aluminum antimonide (AlSb) (space group F-43m), uniaxial strain ∥ [110]: -2.4%, transverse dimensions constant; PET-MAD-S 1.6 (machine-learned potential); strain energy per atom 4.904 meV per atom; uniaxial tensile stress (negative in compression) -2.263 GPa
cadmium mercury telluride (Cd5Hg3Te8) (space group Pm), (010) in-plane biaxial strain of +3%; Stillinger-Weber (force field); strain energy per atom 13.19 meV per atom; average in-plane normal stress (+ tensile, − compressive) 2.036 GPa
MnN (space group P63mc), +2% biaxial strain in the (0001) plane; CHGNet 0.3.0 (machine-learned potential); strain energy per atom 0.281 meV per atom; average in-plane normal stress (+ tensile, − compressive) -0.363 GPa
Ag4ClI3 (space group P3m1), +2% uniaxial strain along [11-20]; PET-MAD-S 1.6+D3(BJ) (machine-learned potential); strain energy per atom 0.535 meV per atom; uniaxial tensile stress (negative in compression) 0.292 GPa